{"formula": "CdSnPAs", "sg": "P1", "case": "Vac_P (q = 0) defect, 32-atom cell", "xc": "PBEsol", "remark": "doubtful", "M_tot per cell [Bohr magnetons]": 0.295, "largest on-site spin moment [Bohr magnetons]": 0.028}